PET-OMat-S (machine-learned potential) predicts that orthorhombic Ga3Al2AsSb4 (space group #44) (-0.75% uniaxial strain along [010]) has a lowest zone-centre optic mode frequency (negative when imaginary) of 45.12 cm-1.
PET-OMat-S (machine-learned potential) predicts that orthorhombic Y2MnFe3Al4C2 (space group #69) has a transverse sound velocity vt of the polycrystalline aggregate of 4.455 km s⁻¹ and a Debye temperature from elastic constants of 609.9 K.
DFT-HSE06 predicts that orthorhombic Mg2Cu2AsP (space group #74) has an alloy formation enthalpy from the P4/nmm parent compounds MgCuAs and MgCuP of 5.382 meV per atom.
DFT-HSE06 gives TaGe (space group Cmcm) an electronic DOS in a window of about ±0.2 eV centered on the Fermi energy of 0.448 states/eV per atom.
PBEsol+DMFT gives FeSi (space group Pm-3m) (at 12 GPa) a largest local d moment surviving at long times in the paramagnet of 0.107 μ_B, a largest equal-time local magnetic moment of any d shell of 1.531 μ_B and a quasiparticle mass renormalization of 1.284.
SCAN+rVV10 gives TlInS (space group P3m1) (remark: doubtful) an electronic DOS in a window of about ±0.4 eV centered on the Fermi energy of 0.215 states/eV per atom.
AM05 predicts that rhombohedral SrLaSbS (space group #160) (on the lattice of SrLaAsS) has an electronic DOS in a window of about ±0.2 eV centered on the Fermi energy of 0.095 states/eV per atom.
vdW-DF3-opt1 predicts that HfRh2Cu (space group P4/mmm) has a volume per atom of 14 Å³ per atom.
DFT-HSE06 gives CdZn3Se2STe (space group Cm) (remark: without LO-TO splitting) a highest-frequency Γ mode without LO–TO splitting of 266 cm-1.
EAM (force field) gives TiTa2W5 (space group I4/mmm) a bulk modulus K of 243 GPa.
DFT-PBEsol gives monoclinic Zr4InGa (space group #12) an enthalpy of formation of -0.3 eV atom⁻¹.
GW (G₀W₀@r²SCAN) gives TlGaO2Cl2 (space group C2/c) a calculated electronic band gap of 3.1 eV.
SevenNet-0 (machine-learned potential) gives orthorhombic Ca2FeO3 (space group #71) (remark: not the ground state) a maximum zone-centre phonon frequency ω_max of the modelled cell of 466.7 cm-1.
DFT-r2SCAN predicts that Bi2SSe2 (space group Pnnm) has an enthalpy of formation of -0.4 eV atom⁻¹.
PET-OMat-S (machine-learned potential) predicts that rhombohedral NiAuCu2 (space group #160) (remark: without LO-TO splitting) has a highest-frequency Γ mode without LO–TO splitting of 258 cm-1.
HISS predicts that orthorhombic CsPbBr3 (space group #62) (+0.8% uniaxial strain along [001]) has a calculated Eg^dir of 4.169 eV.